crystal	symmetry	case	functional	result
AlLaO3	Imma, No. 74	temperature: 300	PBEsol	PBEsol-BTE ratio of four-phonon to total scattering for heat-transporting modes at T = 300 K 11 %; Λ_50 (PBEsol phonon BTE, 300 K) 3.9 nm
RuNbSb half-Heusler	-	temperature: 300	PBEsol	PBEsol-BTE ratio of four-phonon to total scattering for heat-transporting modes at T = 300 K 3 %; Λ_50 (PBEsol phonon BTE, 300 K) 69.2 nm; lattice thermal conductivity enhancement on complete isotopic purification at 300 K (PBEsol) 2.8 %
SrTh2N2F4	I4/mmm	temperature: 300	PBEsol	PBEsol-BTE ratio of four-phonon to total scattering for heat-transporting modes at T = 300 K 8 %; Λ_50 (PBEsol phonon BTE, 300 K) 17.8 nm
PdBeF4	I-4, No. 82	temperature: 300	PBEsol	PBEsol-BTE ratio of four-phonon to total scattering for heat-transporting modes at T = 300 K 12 %; Λ_50 (PBEsol phonon BTE, 300 K) 23.8 nm
LiNbO3-type MgTiO3	R3c	temperature: 300	PBEsol	PBEsol-BTE ratio of four-phonon to total scattering for heat-transporting modes at T = 300 K 4 %; Λ_50 (PBEsol phonon BTE, 300 K) 28.1 nm